{"formula": "Rh4SiB", "sg": "C2/c, No. 15", "xc": "DFT (r2SCAN)", "abs. cross section per particle volume (small sphere in water, 400–700 nm) [μm²/μm³]": 19, "abs. cross section per particle volume (small sphere in water, 700–1350 nm) [μm²/μm³]": 4.2}
{"formula": "CaPd6In5", "sg": "Cmmm, No. 65", "xc": "DFT (r2SCAN)", "abs. cross section per particle volume (small sphere in water, 400–700 nm) [μm²/μm³]": 27, "abs. cross section per particle volume (small sphere in water, 700–1350 nm) [μm²/μm³]": 5.1}
{"formula": "Ca4MgPd3", "sg": "I4/mcm, No. 140", "xc": "DFT (r2SCAN)", "abs. cross section per particle volume (small sphere in water, 400–700 nm) [μm²/μm³]": 34, "abs. cross section per particle volume (small sphere in water, 700–1350 nm) [μm²/μm³]": 5.7}
{"formula": "Sc3Mg2Cu2", "sg": "Cmmm, No. 65", "xc": "DFT (r2SCAN)", "abs. cross section per particle volume (small sphere in water, 400–700 nm) [μm²/μm³]": 26, "abs. cross section per particle volume (small sphere in water, 700–1350 nm) [μm²/μm³]": 5.8}
{"formula": "Sr2Pt6Ge3", "sg": "P-62m, No. 189", "xc": "DFT (r2SCAN)", "abs. cross section per particle volume (small sphere in water, 400–700 nm) [μm²/μm³]": 15, "abs. cross section per particle volume (small sphere in water, 700–1350 nm) [μm²/μm³]": 6.5}
{"formula": "Hf6RhTe2", "sg": "P-62m", "xc": "DFT (r2SCAN)", "abs. cross section per particle volume (small sphere in water, 400–700 nm) [μm²/μm³]": 13, "abs. cross section per particle volume (small sphere in water, 700–1350 nm) [μm²/μm³]": 3.9}
{"formula": "LaAuSn2", "sg": "P21/m, No. 11", "xc": "DFT (r2SCAN)", "abs. cross section per particle volume (small sphere in water, 400–700 nm) [μm²/μm³]": 12, "abs. cross section per particle volume (small sphere in water, 700–1350 nm) [μm²/μm³]": 4.1}
{"formula": "ZrCuSi", "sg": "Pnma, No. 62", "xc": "DFT (r2SCAN)", "abs. cross section per particle volume (small sphere in water, 400–700 nm) [μm²/μm³]": 13, "abs. cross section per particle volume (small sphere in water, 700–1350 nm) [μm²/μm³]": 5.7}
{"formula": "copper ditelluride (CuTe2)", "sg": "P-3m1, No. 164", "xc": "r²SCAN+rVV10", "abs. cross section per particle volume (small sphere in water, 400–700 nm) [μm²/μm³]": 17, "abs. cross section per particle volume (small sphere in water, 700–1350 nm) [μm²/μm³]": 1.7}
{"formula": "Ca5Pd4Pt", "sg": "P4/mmm, No. 123", "xc": "DFT (r2SCAN)", "abs. cross section per particle volume (small sphere in water, 400–700 nm) [μm²/μm³]": 37, "abs. cross section per particle volume (small sphere in water, 700–1350 nm) [μm²/μm³]": 3.7}
{"formula": "TbRu2Si2", "sg": "I4/mmm, No. 139", "xc": "DFT (r2SCAN)", "abs. cross section per particle volume (small sphere in water, 400–700 nm) [μm²/μm³]": 18, "abs. cross section per particle volume (small sphere in water, 700–1350 nm) [μm²/μm³]": 8.4}
{"formula": "ScRu2Si", "sg": "Cmcm, No. 63", "xc": "DFT (r2SCAN)", "abs. cross section per particle volume (small sphere in water, 400–700 nm) [μm²/μm³]": 13, "abs. cross section per particle volume (small sphere in water, 700–1350 nm) [μm²/μm³]": 4.5}
{"formula": "SrLa3In4", "sg": "P4/mmm, No. 123", "xc": "DFT (r2SCAN)", "abs. cross section per particle volume (small sphere in water, 400–700 nm) [μm²/μm³]": 20, "abs. cross section per particle volume (small sphere in water, 700–1350 nm) [μm²/μm³]": 4.3}
{"formula": "NbFe4Al3", "sg": "P4/mmm, No. 123", "xc": "DFT (r2SCAN)", "abs. cross section per particle volume (small sphere in water, 400–700 nm) [μm²/μm³]": 11, "abs. cross section per particle volume (small sphere in water, 700–1350 nm) [μm²/μm³]": 5.8}
{"formula": "Y2Ru3Pt", "sg": "R-3m, No. 166", "xc": "DFT (r2SCAN)", "abs. cross section per particle volume (small sphere in water, 400–700 nm) [μm²/μm³]": 11, "abs. cross section per particle volume (small sphere in water, 700–1350 nm) [μm²/μm³]": 2.5}
{"formula": "BiSn4Te3", "sg": "I4/mmm", "xc": "r²SCAN+rVV10", "abs. cross section per particle volume (small sphere in water, 400–700 nm) [μm²/μm³]": 7.8, "abs. cross section per particle volume (small sphere in water, 700–1350 nm) [μm²/μm³]": 2.2}
{"formula": "CsNiS", "sg": "C2/m, No. 12", "xc": "r²SCAN+rVV10", "abs. cross section per particle volume (small sphere in water, 400–700 nm) [μm²/μm³]": 11, "abs. cross section per particle volume (small sphere in water, 700–1350 nm) [μm²/μm³]": 11}
{"formula": "Cu2Sb2Se5", "sg": "C2/m, No. 12", "xc": "r²SCAN+rVV10", "abs. cross section per particle volume (small sphere in water, 400–700 nm) [μm²/μm³]": 11, "abs. cross section per particle volume (small sphere in water, 700–1350 nm) [μm²/μm³]": 6.9}
{"formula": "Y3Ni2PdIn3", "sg": "P-62m", "xc": "DFT (r2SCAN)", "abs. cross section per particle volume (small sphere in water, 400–700 nm) [μm²/μm³]": 16, "abs. cross section per particle volume (small sphere in water, 700–1350 nm) [μm²/μm³]": 6.8}
{"formula": "Zr3CuAu2Al3", "sg": "P-62m, No. 189", "xc": "DFT (r2SCAN)", "abs. cross section per particle volume (small sphere in water, 400–700 nm) [μm²/μm³]": 15, "abs. cross section per particle volume (small sphere in water, 700–1350 nm) [μm²/μm³]": 4.3}
{"formula": "SmRh4B4", "sg": "P42/nmc", "xc": "DFT (r2SCAN)", "abs. cross section per particle volume (small sphere in water, 400–700 nm) [μm²/μm³]": 14, "abs. cross section per particle volume (small sphere in water, 700–1350 nm) [μm²/μm³]": 5.0}
{"formula": "MgCu4Al3", "sg": "P4/mmm, No. 123", "xc": "DFT (r2SCAN)", "abs. cross section per particle volume (small sphere in water, 400–700 nm) [μm²/μm³]": 8.7, "abs. cross section per particle volume (small sphere in water, 700–1350 nm) [μm²/μm³]": 3.9}
{"formula": "Fe4Rh", "sg": "I4/mmm, No. 139", "xc": "DFT (r2SCAN)", "abs. cross section per particle volume (small sphere in water, 400–700 nm) [μm²/μm³]": 12, "abs. cross section per particle volume (small sphere in water, 700–1350 nm) [μm²/μm³]": 5.4}
{"formula": "Zr3N2S", "sg": "P63/mmc, No. 194", "xc": "DFT (r2SCAN)", "abs. cross section per particle volume (small sphere in water, 400–700 nm) [μm²/μm³]": 24, "abs. cross section per particle volume (small sphere in water, 700–1350 nm) [μm²/μm³]": 3.4}
{"formula": "La3Cu4As4O2", "sg": "I4/mmm, No. 139", "xc": "DFT (r2SCAN)", "abs. cross section per particle volume (small sphere in water, 400–700 nm) [μm²/μm³]": 13, "abs. cross section per particle volume (small sphere in water, 700–1350 nm) [μm²/μm³]": 6.3}
{"formula": "Ni21Zn2B20", "sg": "I4/mmm", "xc": "DFT (r2SCAN)", "abs. cross section per particle volume (small sphere in water, 400–700 nm) [μm²/μm³]": 16, "abs. cross section per particle volume (small sphere in water, 700–1350 nm) [μm²/μm³]": 6.7}
{"formula": "Sc3P2S", "sg": "P-3m1", "xc": "DFT (r2SCAN)", "abs. cross section per particle volume (small sphere in water, 400–700 nm) [μm²/μm³]": 11, "abs. cross section per particle volume (small sphere in water, 700–1350 nm) [μm²/μm³]": 15}
{"formula": "RbIBr3", "sg": "Pmmn, No. 59", "xc": "r²SCAN+rVV10", "abs. cross section per particle volume (small sphere in water, 400–700 nm) [μm²/μm³]": 33, "abs. cross section per particle volume (small sphere in water, 700–1350 nm) [μm²/μm³]": 1.4}
{"formula": "Ca2ScRh5Si2", "sg": "P4/mbm, No. 127", "xc": "DFT (r2SCAN)", "abs. cross section per particle volume (small sphere in water, 400–700 nm) [μm²/μm³]": 23, "abs. cross section per particle volume (small sphere in water, 700–1350 nm) [μm²/μm³]": 6.5}
{"formula": "Ca2Mg2Cu", "sg": "Cmc21, No. 36", "xc": "DFT (r2SCAN)", "abs. cross section per particle volume (small sphere in water, 400–700 nm) [μm²/μm³]": 33, "abs. cross section per particle volume (small sphere in water, 700–1350 nm) [μm²/μm³]": 3.2}
{"formula": "Sr2Ge3Si", "sg": "Fmmm, No. 69", "xc": "DFT (r2SCAN)", "abs. cross section per particle volume (small sphere in water, 400–700 nm) [μm²/μm³]": 15, "abs. cross section per particle volume (small sphere in water, 700–1350 nm) [μm²/μm³]": 10}
{"formula": "ZrNbHgC", "sg": "P-3m1, No. 164", "xc": "DFT (r2SCAN)", "abs. cross section per particle volume (small sphere in water, 400–700 nm) [μm²/μm³]": 15, "abs. cross section per particle volume (small sphere in water, 700–1350 nm) [μm²/μm³]": 5.2}